Simulation summary

[LC-ωPBE] near-interface V_O for SiO2 on polar 4H-SiC faces, model 4, 3.3 Å into the amorphous SiO2 from interface 1, the Si face, (0001), of 4H-SiC against SiO2, total charge 0, reaction: Si-Si + a free H atom → Si• + H-Si, or a bridge of H (remark: one path at one site in one model; may include a change elsewhere in the stack; the start is hardly a minimum; not checked against measurements): E_init relative to the isolated neutral site and a free H atom = 0.05 eV